First-principles data

PBEsol on r2SCAN+rVV10 geometries run on polar Pca2_1 Hf0.5Zr0.5O2(001) slab between the O faces of two RuO2(100) electrodes shorted together, 8 cation planes thick, ordered alloy, rutile RuO2 strained to fit the film, abrupt single-domain model, polarization counted from cubic fluorite, with 1/2 O added for each outermost cation at its top interface, polarized away from the top interface (remark: the same calculation in HSE06 missed its lab check; sensitive to spin; the film became distorted at an interface) finished: n-type SBH (polarization away from the interface) = 3.58 eV, n-type SBH (polarization into the interface) = 1.87 eV, p-type Schottky barrier with polarisation pointing away from the interface = 0.47 eV, Φ_p (P pointing toward the interface) = 2.18 eV
HSE06 band edges on the r2SCAN+rVV10 line-up run on polar Pca2_1 Hf0.5Zr0.5O2(001) slab between the Ti faces of two TiN(111) electrodes shorted together, 8-cation-plane film, ordered alloy, TiN (rock salt) strained in-plane to the film, abrupt interfaces, single domain, P referenced to cubic fluorite, Al replacing the metal in the electrode's interfacial plane at the top interface, P pointing toward the top interface (remark: this method missed its lab check; electrons in the film probably pin an interface's barrier; the film became distorted at an interface) finished: n-type SBH (polarization away from the interface) = 1.41 eV, n-type SBH (polarization into the interface) = 0.69 eV, p-type Schottky barrier with polarisation pointing away from the interface = 4.35 eV, Φ_p (P pointing toward the interface) = 5.07 eV